Simulation summary

BaSr in Pm-3m by GGA-PBEsol (remark: without LO-TO splitting) → highest-frequency Γ mode without LO–TO splitting 94 cm⁻¹